{"compound": "bare MgO(100)", "system": "etch step SF4(g) → F (on 1 Mg) + SF3 (on 2 Mg and 1 O) (SF4 breaking its S-F bond), 1.41 nm² cell", "method": "r²SCAN+rVV10", "remark": "the saddle covers only a later part of the step", "fluorine–sulfur separation in the transition state for the bond that breaks [Å]": 2.57}
{"compound": "bare NiSi(010) slab (Miller indices referred to the Pnma cell with b shortest)", "system": "etch step SF6(g) → 2 F (each on 1 Si) + SF4 (on 1 Ni), where the SF4 is held only through its F, with no bond from its S to the surface (SF6 breaking its S-F bond), 1.13 nm² cell", "method": "r²SCAN+rVV10", "remark": "a structure isn't fully relaxed; the surface is metastable, as it has a lower form", "interatomic F-S distance in the activated complex (bond cleaved by the reaction) [Å]": 1.76, "lower bound on the magnitude of the transition-state imaginary frequency [cm-1]": 433}
{"compound": "bare RuAl(110)", "system": "etch step SF6(g) → F (on 1 Al) + SF5 (on 2 Ru), where the SF5 is held only through its F, with no bond from its S to the surface (SF6 breaking its S-F bond), 1.00 nm² cell", "method": "r²SCAN+rVV10", "remark": "r2SCAN+rVV10's magnetism here may be an artefact", "interatomic F-S distance in the activated complex (bond cleaved by the reaction) [Å]": 1.63, "lower bound on the magnitude of the transition-state imaginary frequency [cm-1]": 458}
{"compound": "clean m-HfO₂(001)", "system": "etch step SF6(g) → 2 F (each on 2 Hf) + SF4 (on 1 O) (SF6 breaking its S-F bond), 1.06 nm² cell", "method": "r²SCAN+rVV10", "remark": "the surface is metastable, as it has a lower form", "interatomic F-S distance in the activated complex (bond cleaved by the reaction) [Å]": 2.27, "lower bound on the magnitude of the transition-state imaginary frequency [cm-1]": 229}